Computed values

1. a-In-Zn-O (cation ratio In:Zn = 2:1), In atom (with a share of the trapped electrons; neighbours O at 2.09, 2.16, 2.25 and 2.28 Å; nearest metal In at 2.84 Å; 1.96 Å from the defect) at an O vacancy (charge 0; the missing O was bonded to 4 In; nearest metals In at 1.4 Å, In at 2.0 Å, In at 2.4 Å, In at 2.8 Å and Zn at 3.7 Å): LAK on r2SCAN geometries (remark: such values missed their lab check, which had only other elements; a learned potential made the glass) ¹¹⁵In nuclear quadrupole coupling constant (C_Q) -283 MHz, EFG tensor asymmetry 0.15
2. Ge, aluminum on a lattice site adjacent to nitrogen on a lattice site, at the measured lattice, charge -1, spin 1/2, about Cs symmetry, nucleus: Al with 1 N at 1.90 Å and 3 Ge at 2.49 to 2.54 Å, part of the defect, 3.61 Å from the atom with the most spin: HSE06 (remark: this charge is never the stable one) e²qQ/h of ²⁷Al -6.38 MHz, asymmetry parameter of the electric-field-gradient (EFG) tensor 0.41, net unpaired spin inside the atomic Voronoi polyhedron 0.009 electrons, Ns↑ − Ns↓ in the atom's PAW sphere -0.001 electrons
3. cubic Y2O3 (Ia-3, No. 206), fluorine-for-oxygen substitution adjacent to a germanium-for-yttrium substitution, charge -1, spin 1/2, on the Y site with 6 O at a mean 2.28 Å, about C1 symmetry, nucleus: O with 3 Y at 2.13 to 2.22 Å, 3.39 Å from the atom with the most spin: HSE06 ¹⁷O HFC principal value Aii (lowest in magnitude) -8.92 MHz, oxygen-17 hyperfine interaction tensor eigenvalue with the middle absolute value -8.99 MHz, ¹⁷O A-tensor eigenvalue of largest magnitude -14.5 MHz, core spin-polarisation contribution to A_iso(¹⁷O) 1.25 MHz
4. a-In-Zn-O (cation ratio In:Zn = 5:1), O atom (bonded to 4 In; 3.57 Å from the defect) at an O vacancy (charge +2; the missing O was bonded to 3 In; nearest metals In at 2.2 Å, In at 2.4 Å, In at 2.7 Å, Zn at 2.9 Å and In at 3.4 Å): r2SCAN (remark: such values missed their lab check; a learned potential made the glass) ¹⁷O NMR quadrupolar coupling parameter C_Q 2.26 MHz, EFG tensor asymmetry 0.87
5. layered hexagonal (held flat) AlN with Sr on 8.33% of the cation sites and Zr on 8.33% of the cation sites, stress-free, one quasi-random Al40Sr4Zr4N48 cell: PBEsol (remark: not checked against measurements) relative energy (wurtzite phase = 0) 216.3 meV per formula unit
6. an extra Ag atom in amorphous In2O3, charge +1, mean over cells' lowest sites: r2SCAN (remark: this method missed its lab check; a learned potential made the glass) first-neighbour distance of the Ag atom 2.24 Å
7. HfO2(001) (monoclinic, clean surface), ordered monolayer of the carboxylic acid C12H24O3 (R-COOH → RCOO* + H*, R = 11-hydroxyundecyl, H* on a surface anion), grafting density 3.79 molecules/nm², 1 per simulation cell: rev-vdW-DF2 (remark: not checked against measurements; the surface may rebuild to a lower form; includes a rearrangement of the surface) grafting energy per molecule from the vapour onto the ungrafted surface (favourable when negative) -3.32 eV, area-normalized reaction energy with respect to the uncoated substrate and the vapor (negative values favorable) -12.6 eV/nm²
8. vacuum-separated Hf0.5Zr0.5O2 (100) slab containing 6 cation planes and constructed from the antipolar orthorhombic structure (space group Pbca), Miller indices referred to a 10.0 × 5.2 × 5.1 Å cell, alternating Hf and Zr planes, 1 O adsorbed as peroxide per 27 Å² cell on each surface: r2SCAN+rVV10 (remark: not checked against measurements; the k-mesh can miss a band edge) VBM depth below the mean vacuum level of the two faces 7.20 eV, Eea averaged over the two sides 3.15 eV, calculated E_gap (counting any surface states) 4.05 eV
9. clean α-Al2O3(0001) slab, surface Al atom (bonded to 3 O, and to F of the adsorbate; 0.4 Å above the adsorbate-free surface's top heavy atom) beside intact adsorbed SiF2, adsorbed at a surface density of 0.73 × 10¹⁴ per cm²: r2SCAN ΔSCF on r2SCAN+rVV10 geometries (remark: its lab check passed, but had no case like this; partly dissociated, with a bond stretched by over 18%; at best metastable, as a reacted form is lower) Al 2p3/2 chemical shift referenced to the substrate's own Al 2p3/2 line 0.72 eV, initial-state contribution to the Al 2p3/2 core-level shift relative to the substrate peak 0.22 eV, Al 2p3/2 core-level shift from the substrate line (final-state part only) 0.50 eV
10. AlEt3 adsorbed on fluorinated rutile TiO2(110), with 5.2 terminal F and 5.2 bridging F per nm², coverage 0.87 per nm², intact: r2SCAN+rVV10 (remark: the gap nearly closes, so it's sensitive to the cell and method; the surface is metastable, as it has a lower form; at best metastable, as a reacted form is lower in r2SCAN+rVV10) shortest adsorbate-surface Al(ads)···F(surf) contact (non-bonded) 2.94 Å, largest-magnitude change in Al-C bond length on adsorption (signed) 0.032 Å, largest adsorption-induced change in C-C bond length -0.022 Å
11. the reaction HCOOH* → CHOH* + O* on Ru(10-15) precovered with 1.8 PhEt per nm², 1.69 nm² cell, PhEt: ethylbenzene: r2SCAN+rVV10//rev-vdW-DF2 (remark: the same calculation in rev-vdW-DF2 missed its lab check on clean surfaces' barriers; the clean surface was searched harder than the layer; the clean surface's cell may differ in width) coverage-induced shift of the transition-state energy from its clean-surface value, both relative to the gas phase 0.07 eV
12. crystalline ZrF4 (C2/c), etch reaction ZrF4(s) + 2 CH3COOH(g) → ZrF2(CH3COO)2(g) + 2 HF(g): rev-vdW-DF2//r2SCAN+rVV10 (remark: only r2SCAN+rVV10 has a lab check's verdict) overall reaction energy per atom removed 2.20 eV